Calculated properties

β-ZrF4(100) with one added ZrF4 unit, reaction Zr* + 4 F* + Zn(C2H5)2(g) → ZrF3(C2H5)(g) + ZnF(C2H5)(g) at the added Zr atom (originally bonded to 6 F), 1.54 nm² cell; rev-vdW-DF2//r²SCAN+rVV10 (remark: r2SCAN+rVV10 missed its lab check on which materials etch); overall ΔE per removed atom: 2.45 eV
(0001) surface of β-Si3N4 with 6.0 OH and 6.0 NH groups per square nanometre, 3-hexyne adsorbed, 10 Pa gas pressure, 1.50 nm² cell; transition-state theory on optB88-vdW//r²SCAN+rVV10 (remark: not checked against measurements; the slab has a lower form); base-10 logarithm of the equilibrium fractional coverage of the intact adsorbate at 250 °C, without reactions: -6.3